{"formula": "Ga-Zn-O in the amorphous phase (Ga:Zn at. ratio 2:1)", "case": "O atom (bonded to 2 Ga and 1 Zn at 1.82 to 2.03 Å) (the higher in coupling of 2 such), defect-free, melt-quenched sample 3", "xc": "r2SCAN with semicore states", "remark": "such values missed their lab check; a learned potential made the glass", "¹⁷O QCC (C_Q) [MHz]": 5.72}
{"formula": "aqueous cleavage of the Si-H bond of Si(OSiH3)3-H (a cluster model of silicon's native oxide) by HF with acetic acid", "case": "reactants plus 3 explicit H2O, preformed etchant complex conc. 1 M, associative mechanism", "xc": "ωB97M-V/C-PCM//B3LYP-D4", "remark": "this method missed its lab check", "free energy of the pre-reaction complex with respect to the isolated reactants at 25 °C [kJ mol⁻¹]": 36.6}
{"formula": "aqueous cleavage of the B-N bond of B(NH2)2-NHB(NH2)2 (a cluster model of boron nitride) by water, assisted by H3PO4", "case": "3 additional explicit water molecules, 1 M etchant, associative mechanism", "xc": "r2SCAN-D4/SMD//B3LYP-D4", "remark": "this method missed its lab check", "ΔG(INT3, adduct) vs. separated reactants at 25 °C [kJ mol⁻¹]": -63.8, "ΔG_TS4 relative to the sum of the isolated reactants (transfer of 3 H, T = 25 °C) [kJ mol⁻¹]": -3.6, "ΔG(INT4) vs. separated reactants (adduct, 25 °C) [kJ mol⁻¹]": -48.0, "G(TS5, B–N cleavage) − G(separated reactants) at 25 °C [kJ mol⁻¹]": -9.8, "Gibbs free energy of the product complex relative to the separated reactants at 25 °C [kJ mol⁻¹]": -89.0}
{"formula": "non-crystalline Zr2Al2O7", "case": "reaction Zr-O + HCl → Zr-Cl + H-O of one molecule with one Zr-O bond, product configuration, at one 2.06 Å Zr–O bond chosen for a low transition state, attacked Zr bonded to 7 O, leaving O bonded to 1 Al and 2 Zr at 101° and 137° to it", "xc": "r2SCAN+rVV10", "remark": "a learned potential made the glass; other bonds change too; the molecule falls apart with no barrier; the attacked bond doesn't fully break", "distance between the attacked Zr and the leaving O [Å]": 2.31, "d(Zr–Cl) between the attacked atom and the Cl from the molecule [Å]": 3.09, "distance between the attacking molecule's chlorine and the transferring hydrogen [Å]": 2.09, "internuclear distance r from the migrating H to the leaving-group O [Å]": 0.99}
{"formula": "amorphous oxide with a metal composition of In:Ga:Zn = 4:1:1", "case": "In atom (bonded to 6 O; to 5 O without the defect; 2.97 Å from the defect) at interstitial H (charge +1; as a hydroxyl; nearest metals Ga at 2.7 Å, Ga at 2.7 Å, In at 2.8 Å, In at 2.8 Å and In at 3.0 Å)", "xc": "r²SCAN", "remark": "not checked against measurements; a learned potential made the glass; without the cell's charged background, about 0.2 eV higher per unit of positive charge; with the core hole its sign may differ", "initial-state In 1s core-level binding energy shift relative to the In average in the defect-free film [eV]": -0.04, "change in the atom's initial-state In 1s binding energy on introducing the defect [eV]": 0.37}
{"formula": "ferroelectric orthorhombic hafnium oxide", "case": "La-H pair (La_Hf–H_i), charge -1, spin 1/2, about C1 symmetry, nucleus: O with 4 Hf at 2.13 to 2.23 Å and 1 H at 2.30 Å, 2.3 Å from the atom with the most spin", "xc": "PBEsol on HSE06 geometries", "remark": "this charge is never the stable one; the electron may be partly the host's own", "¹⁷O A_iso [MHz]": -12.2, "uniaxial hyperfine constant b of the oxygen-17 nucleus (A∥ = a + 2b) [MHz]": -6.34, "nuclear quadrupole coupling constant of ¹⁷O [MHz]": -1.35, "spin density integrated over the atom's Voronoi cell [electrons]": 0.039}
{"formula": "gas-phase dissociative electron attachment e⁻ + Se(NEt2)(OH) → Se(NEt2)⁻ + OH", "xc": "r2SCAN-D4//ωB97X-D3(BJ)", "remark": "not checked against measurements", "thermochemical reaction threshold ΔE(0 K) [eV]": 1.04}
{"formula": "HfB2", "sg": "P6/mmm", "case": "Mg on Hf's site", "xc": "r²SCAN", "Bader charge on Mg [e]": 1.69, "local magnetic moment on Mg [Bohr magnetons]": 0, "V_rel [Å^3]": -1.0, "minimum Mg-B distance [Å]": 2.50, "minimum Mg-Hf distance [Å]": 3.12}
{"formula": "pristine W(110)", "case": "band of the scissor of CH2 bonded to C and S (one mode per cell) at the reacting site after the step EtSH → SEt* + H* (EtSH dissociates at a bond to H), 1.1 nm² per periodic cell", "xc": "GGA-PBEsol", "remark": "such values missed their lab check in r2SCAN+rVV10; the product may have lower forms", "harmonic wavenumber [cm^-1]": 1380}
{"formula": "beta-gallium oxide", "case": "K dopant on a Ga site (KGa), 6-coordinate Ga site, mean Ga–O bond length 2.00 Å, spin-only moments 1 μB (charge -1) and 0 μB (charge -2)", "xc": "r²SCAN", "remark": "one charge is never the lowest (negative U); such values missed their lab check", "full width at half maximum of the emission band at 0 K for electron capture at charge -1 [eV]": 0.57}
{"formula": "amorphous oxide with a metal composition of In:Ga:Zn = 3:2:1", "case": "In atom (bonded to 6 O; 3.71 Å from the defect) at interstitial H (charge -1; as H on metal; nearest metals In at 1.8 Å, Ga at 1.9 Å, Ga at 2.3 Å, In at 2.6 Å and Ga at 3.7 Å)", "xc": "HSE06 on r2SCAN geometries", "remark": "such values missed their lab check, which had only other elements; a learned potential made the glass; usually not the lowest form at this charge; includes a lasting rearrangement of the glass; the sign means little, as η is near 1", "¹¹⁵In quadrupolar coupling constant C_Q [MHz]": -238}
{"formula": "bare Au(111)", "case": "ordered monolayer of the phosphonic acid C6H7O3P (R-PO(OH)2 → RPO3* + H2, R = phenyl), 3.43 molecules per nm², 1 per cell", "xc": "r2SCAN+rVV10 on rev-vdW-DF2 geometries", "remark": "not checked against measurements; without the herringbone reconstruction", "grafting energy per molecule from the vapour onto the ungrafted surface (favourable when negative) [eV]": 0.82, "φ (uncoated substrate) [eV]": 5.28}
{"formula": "H2* dissociation to 2 H* on CHC/Rh(111) at a coverage of 4.0 CHC/nm²", "case": "slab cell with a surface area of 1.01 nm²", "xc": "r2SCAN+rVV10//rev-vdW-DF2", "remark": "the same calculation in rev-vdW-DF2 missed its lab check on clean surfaces' barriers; the surface itself rearranges; the slab's lower magnetic state isn't used; the top lies below the separated reactants or products", "reverse reaction barrier with respect to separately adsorbed products [eV]": 0.80, "apparent activation energy relative to the gas-phase reactant [eV]": -0.46, "ΔΔE_TS (covered − clean, each vs. gas phase) [eV]": 0.18}
{"formula": "zinc-blende indium phosphide", "sg": "F-43m", "case": "interstitial Hf atom (Hf_i), in the lowest-energy configuration along its migration path", "xc": "GGA-PBEsol", "remark": "the same calculation in r2SCAN missed its lab check", "isotropic elastic dipole in charge state +4 with the Fermi level at the VBM (positive for lattice expansion) [eV]": 15.3}
{"formula": "hexagonal La2O3", "sg": "P-3m1", "case": "Hf on La's site next to Zr on La's site, charge +2, on the O site with 4 La at 2.37 to 2.45 Å, atom: Zr with 5 O at 2.01 to 2.16 Å, part of the defect", "xc": "PBEsol ΔSCF on r2SCAN geometries", "remark": "such values missed their lab check, which had only other elements", "Zr 3d BE shift referenced to the zirconium-on-lanthanum defect with charge +1 [eV]": -0.07}
{"formula": "gas-phase ion-pair formation e⁻ + MgCp(SiH3) → MgCp⁺ + SiH3⁻ + e⁻", "xc": "PBE0-D3(BJ)//ωB97X-D3(BJ)", "remark": "not checked against measurements", "thermochemical reaction threshold ΔE(0 K) [eV]": 7.85}